Calculated properties

crystal; space group; system; method; remark; result; experiment
monoclinic Hf4SnZn; C2/m; +1.5% isotropic strain within the (001) plane; PET-OMat-S (machine-learned potential); -; volume 21.3 Å³/atom; -
paraelectric LiO3Ta; -; -; HSE06@PBE; -; computed smallest direct gap 5.213 eV; LiO3Ta (R3c): smallest direct gap 4.9 eV (298 K)
4H-S2Sn; P6_3mc; -1.6% isotropic strain within the (0001) plane; PBE+D3(BJ); -; "energy relative to the unstrained cell 5.595 meV/atom; mean in-plane stress, positive in tension -2.537 GPa"; -
B2 W0.5Mo0.5; Pm-3m; -; SevenNet-l3i5 (machine-learned potential); -; energy relative to the Ama2 structure 6.58 meV/atom; -
hexagonal S4VW; P-6m2; -; PBE+D3(BJ); -; "density 5.937 g/cm³; mean distance to the nearest neighbour 2.373 Å; lattice constant a 3.146 Å; lattice constant c 11.85 Å; mean distance from the V site to its 6 nearest neighbours 2.342 Å"; -
monoclinic HfN6Zr5; P2/m; -1.2% isotropic strain within the (001) plane; r²SCAN; -; density of states within about 0.4 eV of the Fermi level 0.296 states/eV per atom; -
tetragonal ordered Sc0.5Ga0.5N; P-4m2; -; LDA; -; volume 12.6 Å³/atom; -
GeTiO4; P-421m; on the lattice of GeSiO4; GGA-PBE; -; electron effective mass 1.18 m_e; -
tetragonal ordered Cd0.2Zn0.8Se; I-4m2; shear strain of +0.75% between the [110] and [001] directions; PET-MAD-S 1.6 (machine-learned potential); -; "energy relative to the unstrained cell 0.151 meV/atom; shear stress 0.254 GPa"; -
Bi2Se2Te; -; two-dimensional crystal; LDA; doubtful; ionization potential 6.08 eV; -
trigonal C3HfTa2; P-3m1; -2.4% isotropic strain within the (0001) plane; GGA-PBE; -; strain normal to the (0001) plane 1.662 %; -
orthorhombic MnPd2; Pnma; +2% isotropic strain within the (001) plane; MACE-MPA-0 (machine-learned potential); -; volume 15.7 Å³/atom; -
orthorhombic ordered CdS0.5Se0.5; Pmn2_1; -; PBE+D3(BJ); -; volume 27.2 Å³/atom; -
trigonal S2SeZn3; P3m1; -2.4% isotropic strain within the (11-20) plane; GGA-PBE; without LO-TO splitting; highest zone-center phonon 332 cm-1; -
trigonal ordered MoSe1.5Te0.5; P3m1; +2.4% isotropic strain within the (0001) plane; PBE+D3(BJ); doubtful; "mean electronic relative permittivity 15.89; long-wavelength refractive index (mean over directions) 3.986"; -
rhombohedral BiO6RuSc2; R3; -; SevenNet-0 (machine-learned potential); -; "shear modulus (Hill average) 37.76 GPa; Young's modulus (Hill average) 103.4 GPa; elastic constant C11 188.1 GPa; elastic constant C12 120.5 GPa; elastic constant C13 105.0 GPa; elastic constant C33 154.4 GPa"; -
monoclinic ordered In0.25Ga0.375Al0.375N; Pm; -2% isotropic strain within the (001) plane; GGA-PBEsol; -; volume 11.6 Å³/atom; -
CdZnTe2; P3m1; -0.8% biaxial strain in the (0001) plane; PBE+D3(BJ); -; hole mass (harmonic mean over directions) 0.222 m_e; -
Sc2H3P3O9; P63/m; +3.6% biaxial strain in the (0001) plane, other dimensions held; SevenNet-0 (machine-learned potential); -; "energy relative to the unstrained cell 4.711 meV/atom; mean in-plane stress, positive in tension 1.124 GPa"; -
S4SnTi; -; two-dimensional crystal, +3% uniaxial strain along the shortest lattice vector; GGA-PBEsol; doubtful: the gap is so narrow that the bands may be crossed or inverted; computed smallest direct gap 0.535 eV; -
orthorhombic LiO2Sb; Pmma; +3% isotropic strain within the (001) plane; GGA-PBE; -; "lattice constant a 4.341 Å; lattice constant b 4.426 Å; lattice constant c 6.110 Å; density 4.546 g/cm³; mean distance to the nearest neighbour 2.022 Å; shortest distance from Sb to its first shell of neighbours 2.101 Å"; -
SSeSn; -; two-dimensional crystal; PBE0@PBE; -; computed smallest direct gap 1.925 eV; -
monoclinic Ge2NiPt3Si2; Pm; -; SevenNet-0 (machine-learned potential); -; "shear modulus (Hill average) 30.44 GPa; Young's modulus (Hill average) 85.75 GPa"; -
tetragonal Fe6NiPt; P4/mmm; +2% isotropic strain within the (001) plane; TPSS; -; "density of states within about 0.2 eV of the Fermi level 0.908 states/eV per atom; spin polarisation near the Fermi level -63.86 %; largest spin moment on one atom 2.749 μB"; -